[HSE] rhombohedral Bi2Se3 in R-3m, O on Se's site, on the 6c site with 3 Bi neighbours at a mean 2.85 Å, with the pure elements as reservoirs (remark: a lower state may be missing; not checked against measurements): formation energy with Fermi level in mid gap = -0.46 eV, most stable charge with Fermi level in mid gap = 0.00 e, formation energy with Fermi level at valence band top (charge 0) = -0.46 eV